Simulation summary

GGA-PBEsol gives the Li-Ga compound LiGa2 (Imma) a density of 4.82 g/cm³ and a states at Fermi level of 0.23 per eV per atom.
GGA-PBEsol predicts that LiPtSb (lithium platinum antimonide) (F-43m) (wavelength: 633, thickness: 10) has a least plasma energy over polarisations of 7.04 eV, a ratio of the second-greatest to the greatest of the three principal plasma energies of 1, a reflectance at 633 nm of 84 %, a plasmonic quality −ε1/ε2 at 633 nm of 2.98, a lightness L* of 86 and a redness a* of 0.00.